## a-In-Zn-O (cation ratio In:Zn = 1:1), O atom (bonded to 2 In and 2 Zn; 3.26 Å from the defect) at interstitial H (charge -1; as H on metal; nearest metals Zn at 1.6 Å, In at 2.0 Å, Zn at 2.4 Å, Zn at 2.7 Å and Zn at 3.1 Å)
HSE06 on r2SCAN geometries results
remark: such values missed their lab check; a learned potential made the glass; usually not the lowest form at this charge; includes a lasting rearrangement of the glass
¹⁷O quadrupole coupling constant (C_Q): 2.17 MHz

## a-In-Ga-O (cation ratio In:Ga = 2:1), O atom (bonded to 2 In and 1 Ga; 3.16 Å from the defect) at interstitial H (charge +1; as a hydroxyl; nearest metals In at 2.5 Å, In at 2.6 Å, In at 2.8 Å, Ga at 2.9 Å and In at 3.0 Å)
r2SCAN results
remark: such values missed their lab check; a learned potential made the glass; includes a lasting rearrangement of the glass
¹⁷O quadrupole coupling constant (C_Q): 3.07 MHz
asymmetry η_Q of the quadrupole coupling tensor: 0.41

## amorphous InGaZnO4 with a low mass density of 5.53 g cm⁻³, O atom (of a hydroxyl; neighbours In at 2.09 Å (which has 5 O), In at 2.18 Å (5 O); H at 0.968 Å; 0.97 Å from the defect) at interstitial H (charge +1; as a hydroxyl; nearest metals In at 2.5 Å, In at 2.6 Å, Ga at 2.9 Å, In at 3.2 Å and In at 3.5 Å)
LAK on r2SCAN geometries results
remark: such values missed their lab check; a learned potential made the glass; the sign means little, as η is near 1
¹⁷O quadrupole coupling constant (C_Q): -6.95 MHz
asymmetry η_Q of the quadrupole coupling tensor: 0.81

## a-In-Ga-O (cation ratio In:Ga = 1:2), O atom (bonded to 2 In and 1 Ga; 3.05 Å from the defect) at interstitial H (charge -1; as a hydroxyl; nearest metals Ga at 2.5 Å, Ga at 2.6 Å, In at 2.9 Å, In at 3.1 Å and Ga at 3.3 Å)
HSE06 on r2SCAN geometries results
remark: such values missed their lab check; a learned potential made the glass; it may ionize in a larger cell; metals trap two of the electrons, and in HSE06 such forms are almost never as stable as charge +1
¹⁷O quadrupole coupling constant (C_Q): -4.58 MHz

## amorphous In-Ga-Zn oxide (In:Ga:Zn = 1:3:6), O atom (bonded to 2 In and 2 Zn; 2.61 Å from the defect) at an O vacancy holding one H (charge +1; as H on metal; the missing O was bonded to 3 In and 1 Zn; nearest metals In at 2.2 Å, In at 2.5 Å, Zn at 2.5 Å, In at 2.5 Å and In at 3.0 Å)
LAK on r2SCAN geometries results
remark: such values missed their lab check; a learned potential made the glass
¹⁷O quadrupole coupling constant (C_Q): 2.46 MHz

## amorphous In-Ga-Zn-O (In:Ga:Zn = 5:1:6), O atom (of a hydroxyl; neighbours Zn at 1.98 Å (which has 4 O), Zn at 2.15 Å (4 O), In at 2.16 Å (5 O); H at 0.979 Å; 0.98 Å from the defect) at interstitial H (charge -1; as a hydroxyl; nearest metals Zn at 2.3 Å, Zn at 2.4 Å, Zn at 2.5 Å, In at 2.9 Å and Zn at 2.9 Å)
r2SCAN results
remark: such values missed their lab check; a learned potential made the glass; it may ionize in a larger cell; metals trap two of the electrons, and in HSE06 such forms are almost never as stable as charge +1; includes a lasting rearrangement of the glass
¹⁷O quadrupole coupling constant (C_Q): -5.65 MHz
asymmetry η_Q of the quadrupole coupling tensor: 0.66

## a-Ga-Zn-O (cation ratio Ga:Zn = 2:1), O atom (bonded to 2 Ga and 1 Zn; 3.97 Å from the defect) at an O vacancy with one H 2.5 Å away (charge -1; as H on metal; the missing O was bonded to 2 Ga and 2 Zn; the metals nearest to the vacant site are Zn at 1.6 Å, Ga at 2.1 Å, Ga at 2.2 Å, Zn at 2.4 Å and Ga at 3.6 Å)
LAK on r2SCAN geometries results
remark: such values missed their lab check; a learned potential made the glass; metals trap two of the electrons
¹⁷O quadrupole coupling constant (C_Q): -4.24 MHz

## amorphous In-Ga-Zn-O (In:Ga:Zn = 1:4:1), O atom (bonded to 1 In, 1 Ga and 2 Zn; 3.32 Å from the defect) at an O vacancy holding one H (charge -1; as H on metal; the missing O was bonded to 2 Ga; nearest metals Ga at 1.9 Å, Ga at 2.3 Å, Zn at 2.6 Å, Ga at 2.9 Å and Zn at 3.0 Å)
LAK on r2SCAN geometries results
remark: such values missed their lab check; a learned potential made the glass; metals trap two of the electrons, and in HSE06 such forms are almost never as stable as charge +1; the sign means little, as η is near 1
¹⁷O quadrupole coupling constant (C_Q): 2.12 MHz

## amorphous In-Ga-Zn-O (In:Ga:Zn = 2:1:3), O atom (bonded to 2 In and 1 Zn at 2.06 to 2.17 Å), quenched, defect-free, sample ID 7
r2SCAN with semicore states results
remark: such values missed their lab check; a learned potential made the glass
¹⁷O quadrupole coupling constant (C_Q): -2.15 MHz

## amorphous In-Ga-Zn-O (In:Ga:Zn = 2:1:2), O atom (bonded to 1 In and 3 Zn; to 2 In and 2 Zn without the defect; 3.61 Å from the defect) at an O vacancy (charge +2; the missing O was bonded to 1 In and 3 Zn; nearest metals Zn at 1.9 Å, Zn at 2.4 Å, Zn at 2.4 Å, In at 2.6 Å and Zn at 3.1 Å)
r2SCAN results
remark: such values missed their lab check; a learned potential made the glass
¹⁷O quadrupole coupling constant (C_Q): 3.26 MHz
asymmetry η_Q of the quadrupole coupling tensor: 0.45

## amorphous In-Ga-Zn-O (In:Ga:Zn = 2:1:1), O atom (bonded to 3 In and 1 Ga; 2.62 Å from the defect) at an O vacancy (charge 0; the missing O was bonded to 1 In, 2 Ga and 1 Zn; nearest metals Ga at 1.6 Å, Ga at 1.6 Å, In at 2.2 Å, Zn at 2.4 Å and In at 3.7 Å)
r2SCAN results
remark: such values missed their lab check; a learned potential made the glass; the sign means little, as η is near 1
¹⁷O quadrupole coupling constant (C_Q): -2.30 MHz
asymmetry η_Q of the quadrupole coupling tensor: 0.94

## amorphous In-Ga-Zn-O (In:Ga:Zn = 2:3:1), O atom (bonded to 2 In, 1 Ga and 1 Zn; 3.67 Å from the defect) at interstitial H (charge -1; as a hydroxyl; nearest metals Ga at 2.3 Å, Zn at 2.5 Å, In at 2.6 Å, Ga at 3.1 Å and In at 3.1 Å)
HSE06 on r2SCAN geometries results
remark: such values missed their lab check; a learned potential made the glass; metals trap two of the electrons, and in HSE06 such forms are almost never as stable as charge +1; includes a lasting rearrangement of the glass
¹⁷O quadrupole coupling constant (C_Q): 2.89 MHz

## a-In-Zn-O (cation ratio In:Zn = 2:1), O atom (bonded to 3 In; 2.91 Å from the defect) at an O vacancy holding one H (charge -1; as H on metal; the missing O was bonded to 3 In and 1 Zn; nearest metals In at 1.8 Å, In at 2.3 Å, Zn at 2.7 Å, In at 3.7 Å and In at 3.8 Å)
r2SCAN results
remark: such values missed their lab check; a learned potential made the glass; it may ionize in a larger cell; metals trap two of the electrons, and in HSE06 such forms are almost never as stable as charge +1
¹⁷O quadrupole coupling constant (C_Q): 4.36 MHz
asymmetry η_Q of the quadrupole coupling tensor: 0.68

## amorphous In-Ga-Zn-O (In:Ga:Zn = 10:1:1), O atom (bonded to 4 In; 2.57 Å from the defect) at an O vacancy holding two H (charge +2; as one H on metal and a hydroxyl; the missing O was bonded to 2 Ga and 1 Zn; nearest metals Ga at 1.8 Å, Zn at 1.9 Å, Ga at 2.8 Å, Ga at 3.2 Å and In at 3.5 Å)
LAK on r2SCAN geometries results
remark: such values missed their lab check; a learned potential made the glass
¹⁷O quadrupole coupling constant (C_Q): 2.78 MHz

## amorphous In-Ga-Zn-O (In:Ga:Zn = 1:3:2), O atom (bonded to 1 In, 1 Ga and 1 Zn at 1.86 to 2.08 Å), quenched, defect-free, sample ID 6
LAK on r2SCAN geometries results
remark: such values missed their lab check; a learned potential made the glass
¹⁷O quadrupole coupling constant (C_Q): 6.16 MHz

## amorphous In-Ga-Zn-O (In:Ga:Zn = 1:1:4), O atom (bonded to 1 In, 1 Ga and 2 Zn; 3.07 Å from the defect) at an O vacancy (charge +2; the missing O was bonded to 1 Ga and 2 Zn; nearest metals Zn at 2.1 Å, Zn at 2.3 Å, Ga at 2.9 Å, Zn at 3.1 Å and Zn at 3.2 Å)
LAK on r2SCAN geometries results
remark: such values missed their lab check; a learned potential made the glass
¹⁷O quadrupole coupling constant (C_Q): 4.10 MHz